MoO(OH) [Pmn21] was studied in r2SCAN, where its formation energy equals -1.48 eV/atom.
Measurements on KPb2Br5 (monoclinic, P21/c) find a density of 5.619 g/cm³. Within r2SCAN+rVV10, KPb2Br5 [I4/mcm, no. 140] is found to have a density of 5.75 g/cm³, an energy above competing phases of -15 meV/atom and a cohesive energy of 3.12 eV/atom.
Within r2SCAN, Fe2Ir [P4/nmm, no. 129] is found to have a density of 12.91 g/cm³, an energy above competing phases of 10 meV/atom, a cohesive energy of 5.65 eV/atom and a states at Fermi level of 0.30 per eV per atom.
Within r2SCAN, ScVFeSi2 [C2/m, no. 12] is found to have a volume of 14.7 Å³/atom.